Calculations on K2PaSbO6 (space group P4/mmm) with r²SCAN yield a mean atomic volume of 15 A^3/atom.

Calculations on Y2NpPuO8 (space group P-1) with r²SCAN+U yield a per-atom electron population of the occupied Pu(6d) states of 1.4, a mean energy of the filled plutonium 6d states measured from the valence band edge of -3.92 eV, a per-atom electron population of the occupied Pu(5f) states of 4.7, a mean energy of the filled plutonium 5f states measured from the valence band edge of -1.93 eV, a per-atom electron population of the occupied O(2p) states of 4.7 and a mean energy of the filled oxygen 2p states measured from the valence band edge of -2.77 eV.

With r²SCAN, we obtain for Li2La3CmSb2O12 (space group P1) a formation energy of -2.8 eV/atom.

With r²SCAN, we obtain for CaPdAu2 (space group P4/mmm) a calculated electronic band gap of 0.0 eV.

With HSE, we obtain for Ag3Co2Br8 (space group C2/m) a calculated electronic band gap of 0.0 eV.

With r²SCAN, we obtain for Ca5Te3O14 (space group Cmce) a shear modulus of elasticity of 76.0 GPa, a Young modulus of 190 GPa, a Poisson's ratio σ of 0.25, a mass density of 4.71 g/cm3, an incompressibility K of 128 GPa and a universal anisotropy index A^U of 0.07.

With r²SCAN+U, we obtain for MnPd2F8 (space group C2/c) a formation energy of -1.8 eV/atom.

With r²SCAN+U+rVV10, we obtain for Cs2PbMnBr6 (space group P-3m1) a shortest Mn–Br bond length of 2.72 Å, a shortest Pb–Br bond length of 2.98 Å and a shortest Cs–Br bond length of 3.82 Å.

With r²SCAN+rVV10, we obtain for C20H12FeN8Pt (space group P-1) a calculated electronic band gap of 1.6 eV.

Calculations on InAsF6 (space group R-3) with r²SCAN yield an electron density-of-states effective mass of 1.8 m_e, an effective density of states in the conduction band at room temperature of 6e+19 cm^-3, a gap to the next-higher conduction band of 2.10 eV, a hole mass of 5.1 m_e, a valence-band density-of-states effective mass of 15 m_e and a valence band effective density of states Nv at room temperature of 1.4e+21 cm^-3.

Calculations on Nd6WO12 (space group R-3) with r²SCAN yield a shortest W–O bond length of 1.95 Å and a shortest Nd–O bond length of 2.30 Å.

Calculations on CsPtAtO6 (space group P312) with r²SCAN yield a per-atom electron population of the occupied O(2p) states of 4.8 and a mean energy of the filled oxygen 2p states measured from the valence band edge of -2.83 eV.